{"compound": "Rh4Ta3Hf", "space_group": "Cm, #8", "system": "(001)-plane biaxial strain: -0.8%", "method": "HSE06", "D(E) averaged from about 0.2 eV below to about 0.2 eV above EF [states/eV per atom]": 0.513}
{"compound": "PdTe5", "space_group": "Cmmm, #65", "system": "at 1.5 GPa", "method": "LDA", "remark": "doubtful", "D(E) averaged from about 0.2 eV below to about 0.2 eV above EF [states/eV per atom]": 0.369}
{"compound": "Mo3B4", "space_group": "Immm, #71", "method": "vdW-DF", "D(E) averaged from about 0.2 eV below to about 0.2 eV above EF [states/eV per atom]": 0.470}
{"compound": "Al2Ga2NSb3", "space_group": "Cm, #8", "method": "LDA", "D(E) averaged from about 0.2 eV below to about 0.2 eV above EF [states/eV per atom]": 0.137}
{"compound": "L12 Pt3Ti", "space_group": "Pm-3m, #221", "system": "uniaxially strained by -1% along [111]", "method": "r2SCAN", "D(E) averaged from about 0.2 eV below to about 0.2 eV above EF [states/eV per atom]": 0.358, "mean Fermi speed [10⁵ m/s]": 2.792, "total energy per atom referenced to zero strain [meV/atom]": 1.780, "longitudinal stress in uniaxial tension (+) or compression (−) [GPa]": -3.801}
{"compound": "D022 Al3Ta", "space_group": "I4/mmm, #139", "system": "(100)-plane biaxial strain: -1.5%", "method": "rSCAN", "D(E) averaged from about 0.2 eV below to about 0.2 eV above EF [states/eV per atom]": 0.143}
{"compound": "Sn2Sr", "space_group": "I4_1/amd, #141", "method": "r²SCAN+D3(BJ)", "D(E) averaged from about 0.2 eV below to about 0.2 eV above EF [states/eV per atom]": 0.411}
{"compound": "RuTa2Zr", "space_group": "P4mm, #99", "method": "PBEsol", "D(E) averaged from about 0.2 eV below to about 0.2 eV above EF [states/eV per atom]": 0.723, "mean Fermi speed [10⁵ m/s]": 5.095, "isotropic shear modulus μ (Hill approximation) [GPa]": 78.42, "Young's modulus E in the Hill approximation [GPa]": 207.6, "stiffness matrix element C11 [GPa]": 298.3, "stiffness matrix element C12 [GPa]": 181.0}
{"compound": "CrTi4C4", "space_group": "I4/m, #87", "method": "SCAN", "D(E) averaged from about 0.2 eV below to about 0.2 eV above EF [states/eV per atom]": 0.285, "degree of spin polarisation around EF [%]": 5.84, "maximum spin magnetic moment on a single atom [μ_B]": 2.747}
{"compound": "LaZn4", "space_group": "I4/mmm, #139", "method": "MS1", "D(E) averaged from about 0.2 eV below to about 0.2 eV above EF [states/eV per atom]": 0.297}
{"compound": "PdBaAs2", "space_group": "Cmcm, #63", "method": "PBEsol", "D(E) averaged from about 0.2 eV below to about 0.2 eV above EF [states/eV per atom]": 0.323}
{"compound": "AlMn3Cr2", "space_group": "P4/mmm, #123", "system": "at 5 GPa", "method": "WC", "D(E) averaged from about 0.2 eV below to about 0.2 eV above EF [states/eV per atom]": 0.671}
{"compound": "GaTi2C", "space_group": "R3m, #160", "method": "r2SCAN", "D(E) averaged from about 0.2 eV below to about 0.2 eV above EF [states/eV per atom]": 0.293, "mean Fermi speed [10⁵ m/s]": 4.811}
{"compound": "Mo2TiCN2", "space_group": "I4mm, #107", "method": "r²SCAN+SOC", "D(E) averaged from about 0.2 eV below to about 0.2 eV above EF [states/eV per atom]": 0.349}
{"compound": "ordered HfSe1.5Te0.5", "space_group": "P3m1, #156", "system": "uniaxially strained by -1.5% along [1-100]", "method": "LDA", "D(E) averaged from about 0.2 eV below to about 0.2 eV above EF [states/eV per atom]": 0.194}
{"compound": "V3Mo", "space_group": "Cmcm", "method": "HSE06", "D(E) averaged from about 0.2 eV below to about 0.2 eV above EF [states/eV per atom]": 1.005}
{"compound": "hcp Ru", "system": "uniaxially strained by -2% along [1-100]", "method": "r2SCAN", "D(E) averaged from about 0.2 eV below to about 0.2 eV above EF [states/eV per atom]": 0.769, "mean Fermi speed [10⁵ m/s]": 6.839, "longitudinal stress in uniaxial tension (+) or compression (−) [GPa]": -11.18}
{"compound": "AuPt2Hf3", "space_group": "P4/mmm, #123", "method": "optB88-vdW", "D(E) averaged from about 0.2 eV below to about 0.2 eV above EF [states/eV per atom]": 0.831}
{"compound": "RuTiGe", "space_group": "P-6m2, #187", "method": "PBEsol", "D(E) averaged from about 0.2 eV below to about 0.2 eV above EF [states/eV per atom]": 0.912, "mean Fermi speed [10⁵ m/s]": 3.534, "isotropic shear modulus μ (Hill approximation) [GPa]": 42.47, "Young's modulus E in the Hill approximation [GPa]": 118.7, "stiffness matrix element C11 [GPa]": 325.5, "stiffness matrix element C12 [GPa]": 240.7}
{"compound": "NiPtV", "space_group": "P-6m2, #187", "method": "LDA", "D(E) averaged from about 0.2 eV below to about 0.2 eV above EF [states/eV per atom]": 0.727, "mean Fermi speed [10⁵ m/s]": 4.140}
{"compound": "HgAgSr2", "space_group": "Amm2, #38", "method": "PBEsol", "D(E) averaged from about 0.2 eV below to about 0.2 eV above EF [states/eV per atom]": 0.677, "mean Fermi speed [10⁵ m/s]": 4.146, "isotropic shear modulus μ (Hill approximation) [GPa]": 12.02, "Young's modulus E in the Hill approximation [GPa]": 31.94, "ν_VRH": 0.328, "polycrystalline longitudinal sound velocity [km s⁻¹]": 2.701}
{"compound": "Ag3PdHf2", "space_group": "P4mm, #99", "method": "LDA", "D(E) averaged from about 0.2 eV below to about 0.2 eV above EF [states/eV per atom]": 0.479}
{"compound": "RuO2", "space_group": "P42/mnm", "system": "+1.5% uniaxial strain along [100]", "method": "mBEEF", "D(E) averaged from about 0.2 eV below to about 0.2 eV above EF [states/eV per atom]": 0.487, "total energy per atom referenced to zero strain [meV/atom]": 0.806, "longitudinal stress in uniaxial tension (+) or compression (−) [GPa]": 1.833}
{"compound": "NbTaSiGe", "space_group": "Pmm2, #25", "method": "AM05", "D(E) averaged from about 0.2 eV below to about 0.2 eV above EF [states/eV per atom]": 0.392, "mean Fermi speed [10⁵ m/s]": 6.589}
{"compound": "GaY2", "space_group": "I4/mcm, #140", "method": "LDA", "D(E) averaged from about 0.2 eV below to about 0.2 eV above EF [states/eV per atom]": 1.519}
{"compound": "NbSi", "space_group": "Cmcm, #63", "method": "r2SCAN", "D(E) averaged from about 0.2 eV below to about 0.2 eV above EF [states/eV per atom]": 0.509, "mean Fermi speed [10⁵ m/s]": 5.481, "Drude plasma energy ħω_p averaged over directions [eV]": 5.518, "bulk resistivity × MFP, directional mean [10⁻¹⁶ Ω m²]": 10.04}
{"compound": "MgHfAu2", "space_group": "Fm-3m", "system": "on the lattice of MgHfPd2", "method": "SOGGA", "D(E) averaged from about 0.2 eV below to about 0.2 eV above EF [states/eV per atom]": 0.447, "mean Fermi speed [10⁵ m/s]": 6.769}
{"compound": "BaAl2SiSn", "space_group": "P3m1", "method": "LDA", "D(E) averaged from about 0.2 eV below to about 0.2 eV above EF [states/eV per atom]": 0.256}
{"compound": "TiPdAl", "space_group": "P63/mmc", "method": "PBEsol", "D(E) averaged from about 0.2 eV below to about 0.2 eV above EF [states/eV per atom]": 0.704, "Drude plasma energy ħω_p averaged over directions [eV]": 4.463, "ωp (basal plane) [eV]": 2.841, "intraband plasma frequency ωp (E ∥ c) [eV]": 6.605, "bulk resistivity × MFP, directional mean [10⁻¹⁶ Ω m²]": 10.51, "basal-plane ρλ [10⁻¹⁶ Ω m²]": 23.18}
{"compound": "TiNb3Mo2C3", "space_group": "P3m1", "method": "HSE06", "D(E) averaged from about 0.2 eV below to about 0.2 eV above EF [states/eV per atom]": 0.407}
{"compound": "Al2In3N4As", "space_group": "R3m, #160", "system": "(10-10)-plane biaxial strain: -3%", "method": "rVV10", "D(E) averaged from about 0.2 eV below to about 0.2 eV above EF [states/eV per atom]": 0.058}
{"compound": "AuYP2", "space_group": "I-4m2, #119", "system": "lattice fixed to that of YNiP2", "method": "SOGGA11", "D(E) averaged from about 0.2 eV below to about 0.2 eV above EF [states/eV per atom]": 0.204, "mean Fermi speed [10⁵ m/s]": 5.891, "Drude plasma energy ħω_p averaged over directions [eV]": 3.562, "ωp (basal plane) [eV]": 3.749, "intraband plasma frequency ωp (E ∥ c) [eV]": 3.157, "bulk resistivity × MFP, directional mean [10⁻¹⁶ Ω m²]": 27.60}